Formula  Space group  System  Method  Remark  Result
rhombohedral ordered AlP0.8As0.2  R3m  Ge on the Al site (site 2 of 5), 6.67% Ge-doped  DFT-HSE06  doubtful  total spin moment per cell 1 μ_B
tetragonal CsAuBr3  -  neutral vacant Au site (4-fold site), periodic cell with 30 atoms  revPBE+D3(BJ)  -  total spin moment per cell 1 μ_B; largest atomic spin magnetic moment 0.228 μ_B
cubic SrTiO3  Pm-3m  La substituting for Sr, 25% La  B3LYP  doubtful  total spin moment per cell 0.000 μ_B; largest atomic spin magnetic moment 0.000 μ_B
Cd3S2Se  C2  Bi substituting for Se, 1 in 4  PBE+D3(BJ)  doubtful  total spin moment per cell 0.222 μ_B; largest atomic spin magnetic moment 0.050 μ_B
tetragonal ordered In0.5Al0.5N  I-42d  Hg on the Al site, 1 out of 10  DFT-PBE  -  total spin moment per cell 1 μ_B; largest atomic spin magnetic moment 0.119 μ_B
coesite (SiO2)  C2/c  P substituting for O (site 3 of 5), 1 in 16  PBE+D3(BJ)  -  total spin moment per cell 1 μ_B; largest atomic spin magnetic moment 0.947 μ_B
trigonal Mo2SSe2Te  P3m1  vanadium on the Mo site (next to 3 S and 3 Se), 25% V-doped  optB88-vdW  doubtful: the moment doesn't fit the electron count, so bands are partly filled on this k-mesh  total spin moment per cell 0.778 μ_B; largest atomic spin magnetic moment 0.860 μ_B
cubic SrSiO3  Pm-3m  Sb on the Si site, 1 out of 8  DFT-r2SCAN  -  total spin moment per cell 0.925 μ_B; largest atomic spin magnetic moment 0.322 μ_B
Li2PdO2  Immm  neutral Pd vacancy, 45-atom cell  DFT-PBE  doubtful: the moment doesn't fit the electron count, so bands are partly filled on this k-mesh  total spin moment per cell 1.736 μ_B; largest atomic spin magnetic moment 0.244 μ_B
tetragonal Na3VO4  I-42m  Ti on the vanadium site, 1 out of 4  DFT-PBEsol  -  total spin moment per cell 1 μ_B; largest atomic spin magnetic moment 0.188 μ_B
hexagonal MoSSe  P-6m2  P on the Se site, 1 out of 8  r²SCAN+D3(BJ)  doubtful  total spin moment per cell 0.124 μ_B; largest atomic spin magnetic moment 0.020 μ_B
orthorhombic ordered GaP0.25As0.75  Pmm2  neutral vacant As site (site 2 of 2), periodic cell with 32 atoms  PBE+D3(BJ)  doubtful  total spin moment per cell 0.000 μ_B; largest atomic spin magnetic moment 0.000 μ_B
rutile MgF2  P42/mnm  Sb substituting for Mg, under -2.4% of biaxial strain in the (001) plane, 1 in 8  DFT (LDA)  -  total spin moment per cell 1 μ_B; largest atomic spin magnetic moment 0.940 μ_B
trigonal Sr2SbCl  P3m1  neutral vacant Sr site (6-fold site), periodic cell with 36 atoms  WC  doubtful: the moment doesn't fit the electron count, so bands are partly filled on this k-mesh  total spin moment per cell 0.514 μ_B; largest atomic spin magnetic moment 0.116 μ_B
rhombohedral YSc4N5  R-3m  C on the N site (site 2 of 3), 1 out of 15  DFT-PBE  doubtful  total spin moment per cell 0.126 μ_B; largest atomic spin magnetic moment 0.058 μ_B
Ba2TiSnO6  Fm-3m  neutral Sn vacancy, 40-atom cell  r²SCAN+D3(BJ)-ATM  doubtful: the moment doesn't fit the electron count, so bands are partly filled on this k-mesh  total spin moment per cell 3.333 μ_B; largest atomic spin magnetic moment 0.407 μ_B